DFT results

1. V$_3$WCo$_2$Ge$_3$ (Amm2): HSE06 cell volume per atom 13 A^3/atom
2. Pd$_6$CoNi$_2$Sn$_3$ (C2/m): MACE-MPA-0 (machine-learned potential) cell volume per atom 15 A^3/atom
3. Sr$_2$Co$_2$In (Immm), AFM stacking of FM (001) layers: PBEsol cell volume per atom 23 A^3/atom
4. AuBi$_3$O$_6$ (P2/m): SevenNet-l3i5+D3(BJ) (machine-learned potential) cell volume per atom 15 A^3/atom
5. SnTiF$_6$ (Fm$\bar{3}$m): LDA cell volume per atom 19 A^3/atom
6. zirconium disulphide (ZrS$_2$) (P$\bar{6}$m2): LDA cell volume per atom 21 A^3/atom
7. La$_5$Cd$_2$Sn (I4/mcm): r²SCAN+D3(BJ)+SOC cell volume per atom 32 A^3/atom
8. TaTiAl10 (R-3), -0.5% biaxial strain in the (11-20) plane: EAM (force field) (remark: doubtful: it relaxed to a cell whose proportions differ from the given one's by over 8%) cell volume per atom 17 A^3/atom